{"compound": "O-site H (H_O) in a low-density amorphous InGaZnO₄ model (5.24 g/cm³)", "system": "Ga–H–Zn bridge in charge state -1, Ga–H 1.52 Å, H–Zn 1.94 Å, min. H···O separation 2.05 Å", "method": "r2SCAN", "remark": "a learned potential made the glass; this method's wavenumbers just missed their lab check", "frequency of the highest harmonic H mode [cm^-1]": 2179, "net atomic charge of H from Bader analysis [e]": -0.41}